DFT results

amorphous InGaZnO4 with 6.9 OH per nm² | HSE06 ΔSCF on r2SCAN+rVV10 geometries (remark: its lab check passed, but had no case like this; one small patch, and a learned potential made the glass; the surface is metastable, as it has a lower form; its calibration, in a metal, may not carry over) | core-level In 3d5/2 binding energy (interior line, about 5 Å deep, from the vacuum level, calibrated to one measured line) 449.05 eV | core-level Ga 2p3/2 binding energy (interior line, about 5 Å deep, from the vacuum level, calibrated to one measured line) 1121.84 eV | core-level Zn 2p3/2 binding energy (interior line, about 5 Å deep, from the vacuum level, calibrated to one measured line) 1025.97 eV
fluorinated bixbyite In$_{2}$O$_{3}$(111) slab with 3.4 bridge-site F atoms per nm² of surface, surface In atom (bonded to 5 O; 1.2 Å below the surface's top heavy atom; one of 3 alike) | PBEsol ΔSCF on r2SCAN+rVV10 geometries (remark: its lab check passed, but had no case like this; its calibration, in a metal, may not carry over) | core-level In 3d5/2 binding energy (from the vacuum level, calibrated to one measured line) 449.91 eV
Si(100)-(2×1), with one H on each dimer atom, In atom (bonded to H and 3 Cl) of intact adsorbed InCl3, coverage 0.85 per nm² | r2SCAN ΔSCF on r2SCAN+rVV10 geometries (remark: its lab check passed, but had no case like this; its calibration, in a metal, may not carry over; at best metastable, as a reacted form is lower; less sure, as electrons probably drifted into a level that the hole pulls down) | core-level In 3d5/2 binding energy (from the vacuum level of the adsorbate-free surface, calibrated to one measured line) 450.54 eV